DFT results

Formula; Space group; Case; Theory; Result
Zn4TeSe3; R3m, no. 160; -; HSE06; calculated E_g 1.5 eV
CaAl2Si6O16; P1; -; r²SCAN, quasi-harmonic to first order; "α_V/3 at 300 K (r2SCAN) 7.33 10⁻⁶/K; linear thermal expansivity α averaged from 300 K to 1000 K using the r2SCAN meta-GGA 9.5 10⁻⁶/K; r2SCAN-calculated mean Grüneisen constant at 300 K 0.25; r2SCAN thermal pressure coefficient at 300 K 0.45 MPa/K"
ZnPo; F-43m, no. 216; -; Meep, on r²SCAN+rVV10 with the gap of HSE06; "extinction ratio of the wire-grid polarizer at 365 nm 22.5 dB; optical transmittance of the wire grid at a wavelength of 365 nm 68 %"
SrZn2Sb2; I4/mmm; -; r2SCAN; "rms group velocity of electrons at the Fermi energy 3.54 10⁵ m/s; Drude plasma frequency for E ∥ a 0.63 eV; ω_p,b 0.63 eV; plasma frequency for light polarized along c 0.60 eV"
CsLaNb2O7; P4/mmm; -; r2SCAN; r2SCAN high-frequency relative permittivity 4.28
Ag2CuCoO4; P2/m, no. 10; (11-1) surface; r2SCAN; IP 5.3 eV
LaWBO6; P21, no. 4; -; HSE06; "calculated direct band gap 5.79 eV; bandgap calculated with spin–orbit coupling (SOC) 5.43 eV"
GeSiTe3; P21/c, no. 14; -; r²SCAN+D4; compression modulus 14 GPa
La4P3Br; R-3m, no. 166; -; r2SCAN; magnetic moment per atom 0.0 Bohr magnetons per atom
Hg2GeSiAs4; I-4, no. 82; temperature: 300; Boltzmann equation in PET-MAD, on a structure that the potential relaxed and DFT didn't; "isotropic average of the lattice thermal conductivity κ_l at 300 K from MLP-based BTE calculations 2.87 W/mK; lattice thermal conductivity (LTC) along the highest-LTC direction, MLFF-based BTE, 300 K 2.88 W/mK; lowest directional lattice thermal conductivity at 300 K from the Boltzmann transport equation with a machine-learning interatomic potential 2.84 W/mK; κ_ph anisotropy ratio (max/min, 300 K, MLFF + BTE) 1.01; κ_L,avg (300 K, isotopically pure, BTE, MLIP) 2.89 W/mK; MLIP-BTE average phonon linewidth normalized by frequency at 300 K 1.79 %"
CuZn2InS4; Pmn21, no. 31; -; r²SCAN, for one domain at 0 K; absolute value of the piezoelectric charge constant d_33 along the c axis 3.0 pC/N
La5ZnTe4; I4/m, no. 87; -; r²SCAN+rVV10; "shear modulus 28 GPa; elastic modulus (E) 73 GPa"